LiYbO2 (R-3m) by hybrid DFT (HSE06) => volume 11.5 Å³/atom